When antimony adatom on a single layer of InSe in vacuum, with no substrate is calculated with hybrid DFT (HSE06) (remark: lacks dispersion, which matters here; such sites, shapes and spins missed their lab check), the distance from the Sb atom to its nearest Se (charge 0) is 4.00 Å.